Simulation summary

According to r2SCAN+rVV10, tetragonal (P42/nmc) HfO2 with Mn on 3.12% of the cation sites and compensating vacancies on 1.56% of the O sites (stress-free, one quasi-random Hf31MnO63 cell) (remark: the cell is held, and may deform if free) has an effective polar phonon frequency of 141 cm-1.
According to r2SCAN+rVV10, tetragonal (P42/nmc) HfO2 with Ta on 3.12% of the cation sites and N on 1.56% of the anion sites (stress-free, one quasi-random Hf31TaO63N cell) (remark: the tetragonal cell is distorted, and is tetragonal only on average; the cell is held, and may deform if free; the atoms moved further after the cell was relaxed, which leaves some stress) has an effective polar phonon frequency of 228 cm-1.
At the r2SCAN+rVV10 level, tetragonal (P42/nmc) HfO2 with Mg on 3.12% of the cation sites and compensating vacancies on 1.56% of the O sites (clamped to the polar phase's (001) plane at -2% biaxial strain, in its own lowest orientation, one quasi-random Hf31MgO63 cell) (remark: the cell is held, and may deform if free) shows an effective polar phonon frequency of 182 cm-1.
At the r2SCAN+rVV10 level, tetragonal (P42/nmc) HfO2 with uncompensated vacancies on 4.69% of the O sites (stress-free, Hf32O61 cell) (remark: the cell is held, and may deform if free) shows an effective polar phonon frequency of 158 cm-1.
At the r2SCAN+rVV10 level, wurtzite GaN with Ca on 25% of the cation sites and Sn on 25% of the cation sites (stress-free, one quasi-random Ga24Ca12Sn12N48 cell) (remark: the gap is narrow, which makes responses unsure) shows an effective polar phonon wavenumber perpendicular to c of 466 cm-1 and an effective polar optical phonon frequency parallel to the c axis of 438 cm-1.
According to r2SCAN+rVV10, tetragonal (P42/nmc) Hf0.5Zr0.5O2 with Ti on 6.25% of the cation sites (stress-free, one quasi-random Hf15Zr15Ti2O64 cell) (remark: the cell is held, and may deform if free) has an effective polar phonon frequency of 173 cm-1.
At the r2SCAN+rVV10 level, wurtzite GaN with Sr on 12.5% of the cation sites and Sn on 12.5% of the cation sites (stress-free, one quasi-random Ga36Sr6Sn6N48 cell) (remark: the gap is narrow, which makes responses unsure) shows an effective polar phonon wavenumber perpendicular to c of 480 cm-1 and an effective polar optical phonon frequency parallel to the c axis of 460 cm-1.
At the r2SCAN+rVV10 level, tetragonal (P42/nmc) HfO2 doped with 3.12 at.% Te (cation basis) (stress-free, Hf31TeO64 SQS supercell, one configuration) (remark: the tetragonal cell is distorted, and is tetragonal only on average; the cell is held, and may deform if free; the atoms moved further after the cell was relaxed, which leaves some stress) shows an effective polar phonon frequency of 174 cm-1.
At the r2SCAN+rVV10 level, tetragonal (P42/nmc) HfO2 with Ga on 12.5% of the cation sites and Nb on 12.5% of the cation sites (stress-free, one quasi-random Hf24Ga4Nb4O64 cell) (remark: the tetragonal cell is distorted, and is tetragonal only on average; the cell is held, and may deform if free) shows an effective polar phonon frequency of 205 cm-1.
At the r2SCAN+rVV10 level, t-phase HfO2 (P42/nmc) with 9.38% Ca (cation-site basis) and 4.69% compensating O vacancies (O-site basis) (stress-free, Hf29Ca3O61 SQS supercell, one configuration) (remark: the tetragonal cell is distorted, and is tetragonal only on average; the cell is held, and may deform if free; nearer to cubic than to tetragonal) shows an effective polar phonon frequency of 276 cm-1.
At the r2SCAN+rVV10 level, t-phase HfO2 (P42/nmc) with 3.12% Co (cation-site basis) and 1.56% compensating O vacancies (O-site basis) (stress-free, Hf31CoO63 SQS supercell, one configuration) (remark: the cell is held, and may deform if free) shows an effective polar phonon frequency of 145 cm-1.
At the r2SCAN+rVV10 level, polar orthorhombic (Pca21) Hf0.5Zr0.5O2 with La on 6.25% of the cation sites, compensating vacancies on 1.56% of the O sites and uncompensated vacancies on 1.56% of the O sites (stress-free, one quasi-random Hf15Zr15La2O62 cell) (remark: the gap is narrow, which makes responses unsure) shows an effective polar phonon frequency of 298 cm-1.